Calculated properties

Au3 Mg4 Pd1 (10-11) surface (R-3m, No. 166), outermost layer Au, subsurface Mg, Au, Mg and Pd and, on the other side, outermost layer Mg, subsurface Au, Mg and Pd by r²SCAN → mean surface energy 1.22 J/m², mean tensile surface stress averaged over directions 1.0 N/m
BaSi0.125Ge0.875O3 (P2_12_12_1, No. 19), configurationally random alloy by r²SCAN → energy of formation -2.58 eV per atom
Be1 K1 O4 P1 (Pna2_1, No. 33), Al replacing Be by r2SCAN with HSE06 band edges → transition level above valence band (+1/-1) 5.62 eV, transition level below conduction band (+1/-1) 1.59 eV
half-Heusler HfPdSn (100) surface, outermost layer HfSn, subsurface Pd, from the bulk band edges by r²SCAN → ionization potential 4.30 eV